With HSE, we obtain for the (010) surface of PbSnSTe (Cm) (10.7 Å film) a theoretical smallest direct gap of 1.081 eV.

Calculations on a La substitutional on Sr in SrPtPd2As (C2/m) (1 in 6) with r²SCAN yield a substitutional energy of -1.05 eV.